First-principles data

PBEsol on r2SCAN geometries gives Si_Ru substitutional defect in amorphous Ru46W28N26 (arithmetic mean over sites) (remark: not checked against measurements; a learned potential made the glass; some hops differ from the host atom's; only 1 site gave a value; sites were chosen for an easy hop of the host's atom) a solute–vacancy binding energy for an adjacent Ru vacancy (positive = attraction) of 0.31 eV and a difference in vacancy-mediated diffusion activation energy from Ru self-diffusion, taken as barrier difference less vacancy binding energy of -1.08 eV.
PBEsol on r2SCAN geometries gives Zn_Ru substitutional defect in amorphous Ru50Ta50 (arithmetic mean over sites) (remark: not checked against measurements; a learned potential made the glass; only 2 sites gave a value; sites were chosen for an easy hop of the host's atom) a solute–vacancy binding energy for an adjacent Ru vacancy (positive = attraction) of -0.12 eV and an Em into a neighbouring V_Ru of 0.49 eV.
RPBE on r2SCAN geometries predicts that Mg_Ru substitutional defect in amorphous Ru50Ti50 (arithmetic mean over sites) (remark: not checked against measurements; a learned potential made the glass; sites were chosen for an easy hop of the host's atom) has a solute–vacancy binding energy for an adjacent Ru vacancy (positive = attraction) of -0.14 eV.